{"compound": "GdCu5In", "space_group": "Pnma, #62", "system": "H in an interstitial position (H_i)", "method": "DFT-r2SCAN", "binding energy (BE) of one additional H atom [eV]": -0.01, "ΔV_rel(H_i) [Å3]": 2.6, "difference in total cell magnetic moment (with minus without one interstitial H atom) [Bohr magnetons]": -0.18}
{"compound": "(10-14)-oriented TiTaC2 surface", "space_group": "R-3m, #166", "method": "DFT-r2SCAN", "work function [eV]": 3.75}
{"compound": "Dy2PtSi3", "space_group": "Fmmm, #69", "method": "DFT-r2SCAN", "volume per atom [Å^3/atom]": 19.3}
{"compound": "TiNb2C", "space_group": "C2/m, #12", "method": "DFT-r2SCAN", "net spin moment [Bohr magnetons per atom]": 0.00}